Crystal	System	Functional	Remark	Mean internuclear distance r of the bonds taking part in the stretch [Å]
OH-terminated α-cristobalite SiO2(101) with 4.9 single Si-OH groups per nm²	band of the symmetric Hf-C stretch of CH bonded to two C and Hf (mixed with the skeletal bend at N bonded to two C and Hf; skeletal bend at HfH bonded to five C, N and O; 2 modes per cell) at the reacting site after the step O-Hf(C5H5)(NMe2)2* → O-HfH(C5H5)(NMe2)* + MeN=CH2 (earlier: HfCp(NMe2)3 binds at O-H and loses NMe2 as HNMe2), 1.6 nm² cell	rev-vdW-DF2	the product may have lower forms	2.473